Computed values

According to r²SCAN+rVV10, Sb2F5 in Pnnm has a density of 5.09 g/cm³, an energy above competing phases of 64 meV/atom and a cohesive energy of 3.76 eV/atom.

At the r²SCAN+U level, FeInO3 in #194 shows a density of 6.14 g/cm³ and an energy above competing phases of 29 meV/atom.

According to r²SCAN, ZrNbAl in #25 has a density of 6.27 g/cm³, an energy above competing phases of 38 meV/atom, a cohesive energy of 5.59 eV/atom and a states at Fermi level of 0.79 per eV per atom.

At the r²SCAN level, CaZr2CN2 in #164 shows a density of 5.49 g/cm³, an energy above competing phases of 25 meV/atom, a cohesive energy of 6.60 eV/atom and a states at Fermi level of 0.06 per eV per atom.

According to r²SCAN, Ba3Ru2P4 in #92 has a density of 5.05 g/cm³, an energy above competing phases of 273 meV/atom, a cohesive energy of 4.46 eV/atom and a states at Fermi level of 0.46 per eV per atom.

According to r²SCAN, La2CuSiN4 in #1 has a density of 5.87 g/cm³, an energy above competing phases of 123 meV/atom, a cohesive energy of 5.58 eV/atom and a states at Fermi level of 0.08 per eV per atom.

According to r²SCANh, MnGaAlTe3Se in #31 has a density of 4.80 g/cm³ and an energy above competing phases of 41 meV/atom.

According to r²SCAN+U, Mg6Ni3Fe2O12 in #12 has a density of 4.71 g/cm³ and an energy above competing phases of 42 meV/atom.